At the HSE06 level, an N atom (bonded to 3 Si at 1.64 to 1.80 Å; 2.9 Å from the defect's centre; 4.3 Å into the amorphous Si3N4 from the interface at the Ga face (0001) of GaN) at an N vacancy (charge +1; 5.1 Å into the amorphous Si3N4 from the interface at the Ga face (0001) of GaN) in a stack of Si₃N₄ on polar GaN surfaces (remark: one small model of the interface; includes a wider rearrangement of the stack; atoms move off their sites) shows a ground-state intrinsic atomic orbital charge q_IAO of N of -1.11 e.
At the r2SCAN-D4//ωB97X-D3(BJ) level, the prereaction complex for Si(OCH₃)₃(CH₂CH₂CH₃)(g) + SiH(OSiH₃)₃(g) → SiH(OCH₃)₂(CH₂CH₂CH₃)(g) + Si(OCH₃)(OSiH₃)₃(g) (singlet; second reactant: a molecular model of a hydride; surface modeled: silica) (remark: not checked against measurements) shows an enthalpy minus the summed enthalpies of the isolated reactants, all at 298 K of -32.3 kJ/mol.
At the r2SCAN-D4//ωB97X-D3(BJ) level, the gas-phase dissociative electron attachment e⁻ + Se(SiMe3)F → SeF⁻ + SiMe3 (remark: not checked against measurements) shows a minimum energy thermochemically required for the reaction at 0 K of 1.08 eV.
At the r2SCAN-D4//ωB97X-D3(BJ) level, the gas-phase dissociation InMe(OtBu) → InMe + OtBu (remark: not checked against measurements) shows a bond cleavage energy at 0 K of 2.02 eV.